Calculated properties

[r2SCAN] spinel cobalt(II,III) oxide (100) surface: fluorine adsorption energy calculated with the r²SCAN functional = -0.56 eV
[r2SCAN] CuHf6N4 (copper hafnium nitride) (P-3m1): formation enthalpy = -1.37 eV atom⁻¹
[r2SCAN+rVV10] AuIn5Te8 (gold indium telluride) (P-42m), (001) face (remark: may be polar): surface energy per unit area = 0.28 J/m2
[r2SCAN+rVV10] TbB (Cmcm): formation enthalpy = -0.48 eV atom⁻¹
[r2SCAN] La2Pd12Si7 (lanthanum palladium silicide) (P-3): calculated density = 8.57 g/cm3, energy relative to competing phases = 0 meV atom⁻¹, atomization energy per atom = 5.08 eV atom⁻¹, electronic density of states at the Fermi level N(E_F) = 0.33 per eV per atom
[r2SCAN] AlSiTe3 (P-31m): calculated bandgap energy = 1.51 eV
[r2SCAN] Y3WO7 (yttrium tungsten oxide) (C222_1): shear modulus = 59 GPa, Young's modulus of elasticity = 156 GPa
[HSE06] aluminum chloride (C2/m): calculated bandgap energy = 6.58 eV
[r2SCAN] Ca3Au3In (Pnma), (013) surface: surface energy per unit area = 0.82 J/m2
[r2SCAN (on a learned potential's structures, which DFT didn't relax again where its forces were small, with any size correction from that potential's own relaxations)] barium magnesium tantalate (P-3m1): oxygen vacancy migration energy for three-dimensional diffusion = 1.85 eV
[r2SCAN] Y2ZnGe3 (Pnma): compression modulus = 80 GPa
[r2SCAN] HoGaO3 (Pnma): formation enthalpy = -3.04 eV atom⁻¹